First-principles data

Calculations on yttrium copper silver germanide (Y2Cu3AgGe4) [P-4m2] with DFT (r2SCAN) yield an interband contribution to ε2 at 0.5 eV of 71, an interband contribution to ε2 at 0.75 eV of 38, an interband contribution to ε2 at 1 eV of 27, an interband contribution to ε2 at 1.25 eV of 20, an interband contribution to ε2 at 1.5 eV of 20 and an interband contribution to ε2 at 2 eV of 19.

Calculations on Ba10Sb4O3 [I4/mmm] with r2SCAN+rVV10 yield a reflectance (λ = 450 nm) of 32 %, a reflectance (λ = 550 nm) of 29 %, a reflectance (λ = 633 nm) of 24 % and a reflectance (λ = 650 nm) of 23 %.

With r2SCAN+rVV10, we obtain for NH4Al(BH4)4 [Fddd] a nitrogen 2p occupation number per atom of 4.2, a normalized first moment of the occupied N 2p projected density of states about the VBM of -6.58 eV, a hydrogen 1s occupation number per atom of 0.9, a normalized first moment of the occupied H 1s projected density of states about the VBM of -2.79 eV, an aluminum 3p occupation number per atom of 1.3 and a normalized first moment of the occupied Al 3p projected density of states about the VBM of -4.78 eV.

With r2SCAN+rVV10, we obtain for PuOBr2 [Immm] a hole effective mass along the a axis of 1.2 m₀.

Calculations on intermetallic Ni5Zn3 [Cmmm] with DFT (r2SCAN) yield a closest Ni–Zn contact distance of 2.44 Å and a Ni–Ni nearest-neighbor distance of 2.48 Å.

Calculations on sodium copper phosphide (Na3Cu3P2) [R-3m] with DFT (r2SCAN) yield an energy above the ground-state hull of 0.0 meV/atom, a cohesive energy of 3.12 eV/atom and a mass density of 3.65 g/cc.

With hybrid DFT (HSE06), we obtain for silver cadmium tin bromide (Ag2CdSnBr6) [R3] a computed direct band gap of 3.32 eV, a computed band-gap energy (incl. SOC) of 2.92 eV and a computed SOC-corrected minimum direct gap of 3.24 eV.

With DFT (r2SCAN), we obtain for calcium gold silicide (Ca3Au7Si4) [C2/m] a closest Au–Si contact distance of 2.48 Å and a closest Ca–Si contact distance of 3.07 Å.

With DFT (r2SCAN), we obtain for BaRuAgP [P4/nmm] a reflectance (λ = 450 nm) of 34 %, a reflectance (λ = 550 nm) of 40 %, a reflectance (λ = 633 nm) of 49 % and a reflectance (λ = 650 nm) of 48 %.

With DFT (r2SCAN), we obtain for intermetallic Y2MgIr4Sn3 [P-4m2] a N(EF) with SOC of 0.52 per eV per atom.

Calculations on vaterite-type ErBO3 [C2/c] with DFT (r2SCAN) (remark: 4f levels left out) yield a computed band gap of 6.26 eV.

With DFT (r2SCAN), we obtain for strontium palladium gallium silicide (Sr2Pd4Ga3Si) [P-4m2] an average volume of strontium atoms by Bader partitioning of 18.1 Å3, an average volume of palladium atoms by Bader partitioning of 22.8 Å3, an average volume of gallium atoms by Bader partitioning of 16.8 Å3 and an average volume of silicon atoms by Bader partitioning of 18.1 Å3.

With hybrid DFT (HSE06), we obtain for CuMn2Ti3(PO4)6 [P1] a highest Mn on-site moment magnitude within atom-centered spheres of 4.33 Bohr magnetons and a highest Cu on-site moment magnitude within atom-centered spheres of 0.82 Bohr magnetons.

Calculations on Ba2Co2AlF11 [P32] with r2SCAN+U yield a mean net atomic charge of Ba from Bader analysis of 1.77 e, a mean net atomic charge of Co from Bader analysis of 1.53 e, a mean net atomic charge of Al from Bader analysis of 2.63 e and a mean net atomic charge of F from Bader analysis of -0.84 e.

Calculations on magnesium cadmium selenide (MgCdSe2) [Pmn21] with r2SCAN with spin–orbit coupling yield a spin splitting of the valence band of 0.00 meV, a conduction-band spin splitting of 0.00 meV and a spin-splitting strength α in the conduction band of 0.05 eV Å.

With DFT (r2SCAN), we obtain for lithium manganese uranium sulfide (Li3MnU3S8) [R-3m] a closest Mn–S contact distance of 2.63 Å, a closest Li–S contact distance of 2.71 Å and a closest U–S contact distance of 2.72 Å.